trimolybdenum silicide (Pm-3n, cubic), N at a vacancy trap on the Mo sublattice, N adjacent to 1 Si and 3 Mo | r²SCAN (remark: not checked against measurements) | Eb of interstitial N to the vacancy (no ZPE, Eb > 0 for attraction) 1.76 eV | interstitial N–vacancy binding energy including zero-point energy (positive = attractive) 1.79 eV
ditantalum carbide (P-3m1, trigonal), N at a vacancy trap on the Ta sublattice, N adjacent to 5 Ta and 1 C, with off-site displacement of host C | r²SCAN (remark: not checked against measurements) | Eb of interstitial N to the vacancy (no ZPE, Eb > 0 for attraction) 1.26 eV | interstitial N–vacancy binding energy including zero-point energy (positive = attractive) 1.26 eV
gold (Fm-3m, cubic), bound vacancy–nitrogen pair, N coordinated by 3 Au | RPBE on rescaled r²SCAN geometries (remark: not checked against measurements) | Eb of interstitial N to the vacancy (no ZPE, Eb > 0 for attraction) 0.08 eV | trapping energy of interstitial nitrogen at the vacancy (positive if trapping is favourable, including r2SCAN zero-point energy) 0.10 eV
elemental tantalum (Im-3m, cubic), bound vacancy–nitrogen pair, N coordinated by 6 Ta | r²SCAN+rVV10 on rescaled r²SCAN geometries (remark: not checked against measurements) | Eb of interstitial N to the vacancy (no ZPE, Eb > 0 for attraction) 0.33 eV | trapping energy of interstitial nitrogen at the vacancy (positive if trapping is favourable, including r2SCAN zero-point energy) 0.33 eV
niobium trialuminide (I4/mmm, tetragonal), N at a vacancy trap on the Al sublattice, energetically most favorable Al site, N adjacent to 3 Al and 2 Nb | RPBE on rescaled r²SCAN geometries (remark: not checked against measurements) | Eb of interstitial N to the vacancy (no ZPE, Eb > 0 for attraction) 1.26 eV | trapping energy of interstitial nitrogen at the vacancy (positive if trapping is favourable, including r2SCAN zero-point energy) 1.26 eV